DFT results

| Compound | System | Functional | Remark | Result |
|---|---|---|---|---|
| the reactant complex of the gas-phase abstraction Mo(PhEt)2 + OH → Mo(cyclo[C(CHCH3)CHCHCHCHCH])(PhEt) + H2O | doublet; PhEt: ethylbenzene | PW6B95-D3(BJ)//ωB97X-D3(BJ) | not checked against measurements | enthalpy at 298 K relative to the separated reactants -93.6 kJ/mol |
| the reaction CNH* → CN* + H* on Sc/Si-terminated ScSi(010) (axes c < a < b) | - | optB88-vdW//rev-vdW-DF2 | not checked against measurements; the program warned about an electronic state | reaction energy (each species adsorbed separately) -0.70 eV |